Computed values

r²SCAN gives Mg4N4Ta (space group P21/c, No. 14) a net spin moment of 0.00 μB/atom. r²SCAN predicts that KLi3ThO4 (space group Pnma) has a net spin moment of 0.00 μB/atom. r2SCAN+DMFT at 1200 K, paramagnetic predicts that Al3TiO6 (space group P1) (double counting: following, bands: r2scan, kelvin: 1200) has a band gap of the paramagnetic state from DMFT of 2.1 eV, a maximum single-axis long-lived local moment of the paramagnetic phase from DMFT of 0.98 μB and a largest single-axis instantaneous local moment from dynamical mean-field theory of 1.30 μB. PET-MAD, harmonic, on a structure that the potential relaxed and DFT didn't predicts that AgF7Sr2 (space group C2/c, No. 15) has a lowest Γ-point optical phonon frequency from a machine-learned potential (negative if imaginary) of 36 cm-1, an ω_max(Γ) (MLIP, no LO-TO splitting) of 573 cm-1, a lowest phonon frequency at cell-doubling wavevectors from a machine-learning potential (negative if imaginary) of -5 cm-1 and a MLIP maximum phonon frequency of 588 cm-1. r²SCAN gives Co2NbW (space group P-3, No. 147) a ρ_calc of 11.63 g/cc, a ΔE vs. competing phases of 47 meV/atom, an energy of cohesion of 5.98 eV/atom and an electronic DOS g(EF) of 0.51 per eV per atom. HSE06 predicts that CrTeI (space group F-43m) has a calculated Eg (direct) of 1.60 eV. a learned potential, quasi-harmonic to first order, on a structure that the potential relaxed and DFT didn't predicts that Al2GaO12V3 (space group C2, No. 5) has a MLIP-predicted CLTE at T = 300 K, averaged over the three axes of 12.8 ppm/°C, a linear thermal expansivity α averaged over 300–1000 K with a machine-learned force field of 14.8 ppm/°C, a Grüneisen parameter γ at 300 K (MLIP) of 0.33 and a (∂P/∂T)_V at 300 K from a machine-learned interatomic potential of 0.62 MPa/K. r2SCAN+U+rVV10 gives F7LaV (space group P21/c, No. 14) a ΔHf of -3.66 eV/atom. r2SCAN+rVV10 gives GaMoSbSe5 (space group R3m, No. 160) a ρ_calc of 6.32 g/cc, a ΔE vs. competing phases of 204 meV/atom, an energy of cohesion of 3.55 eV/atom and an electronic DOS g(EF) of 0.14 per eV per atom. r²SCAN gives Co3ZnGa3 (space group P21/m) a largest local moment of 0.96 μB, a μ_0M_s of 0.00 T, a magnitude of the spin polarisation of the Fermi-level density of states of 0.00 % and an energetic preference for ferromagnetism over the lowest-lying alternative ordering of -29 meV per magnetic atom. r2SCAN+U predicts that PdTiO2 (space group Pm) has a ΔHf of -2.36 eV/atom. r²SCAN gives Co2GeHf (space group P63/mmc, No. 194) a ΔHf of -0.38 eV/atom. r²SCAN gives Fe2Ni2Ir (space group P63/mmc) a ρ_calc of 11.47 g/cc, a ΔE vs. competing phases of 199 meV/atom, an energy of cohesion of 5.11 eV/atom and an electronic DOS g(EF) of 0.79 per eV per atom. r²SCAN predicts that HfTi7 (space group P-6m2, No. 187) has a compression modulus of 115 GPa. r²SCAN predicts that Al3GeMn (space group Pmm2, No. 25) (non-spin-polarized) has a ΔHf of 0.03 eV/atom. r2SCAN+U gives GaLu3O6 (space group Ia-3, No. 206) a shear modulus G of 68.2 GPa and an E of 180 GPa. r²SCAN predicts that Co4Si3 (space group P21, No. 4) (remark: the magnetic order is undecided) has a largest local moment of 1.34 μB, a μ_0M_s of 0.42 T, a magnitude of the spin polarisation of the Fermi-level density of states of 20 % and an energetic preference for ferromagnetism over the lowest-lying alternative ordering of 1 meV per magnetic atom. r2SCAN+U gives F4FeLi2 (space group Fdd2, No. 43) a net spin moment of 0.00 μB/atom. r²SCAN gives CaO3Sc2 (space group P-3m1, No. 164) a ρ_calc of 4.19 g/cc, a ΔE vs. competing phases of 94 meV/atom, an energy of cohesion of 6.25 eV/atom and an electronic DOS g(EF) of 0.29 per eV per atom. r²SCAN gives CMgPd (space group P1, No. 1) a ΔHf of -0.42 eV/atom. r²SCAN gives MgO4Ta2 (space group Pm, No. 6) (non-spin-polarized) a ΔHf of -2.51 eV/atom. r²SCAN predicts that Cu2O3Zr (space group P-1, No. 2) has a largest local moment of 0.60 μB, a μ_0M_s of 0.00 T, a magnitude of the spin polarisation of the Fermi-level density of states of 0.00 % and an energetic preference for ferromagnetism over the lowest-lying alternative ordering of -24 meV per magnetic atom. r2SCAN+U predicts that NiO6RuTa (space group Pmmm, No. 47) has a ΔHf of -1.98 eV/atom. r²SCAN gives Ba6I14Sr (space group R-3, No. 148) an average volume per atom of 47.4 Å3/atom. r2SCAN+U predicts that CrV2O2F4 (space group Pmn21) has a net spin moment of 0.89 μB/atom. r2SCAN+U gives F5GaNi (space group C2221, No. 20) an average volume per atom of 11.0 Å3/atom. r2SCAN+U+rVV10 gives Ni3O5Sn (space group P-1, No. 2) a ΔHf of -1.45 eV/atom. r2SCAN+U gives LaV3O6 (space group Cmcm) a calculated Eg (direct) of 1.20 eV. r2SCAN+U predicts that FeMn2MoO6 (space group Pna21, No. 33) has a calculated band gap of 1.17 eV. r²SCAN gives MgWRh2 (space group P4/mmm) a net spin moment of 0.00 μB/atom. r2SCAN+U+rVV10 predicts that BiO5Ti2 (space group P-1, No. 2) has a ρ_calc of 6.25 g/cc, a ΔE vs. competing phases of 59 meV/atom and an electronic DOS g(EF) of 0.11 per eV per atom. r²SCAN gives the (010) facet of O6Pb2ReTi (space group C2/m, No. 12) a surface energy σ of 0.98 J/m2.